ring-opening step cyclo[BBB]* → BBB* on the Ru(0001) surface by r2SCAN+rVV10//rev-vdW-DF2 (remark: the same calculation in rev-vdW-DF2 missed its lab check) → activation energy (Ea) relative to the adsorbed reactant state 0.14 eV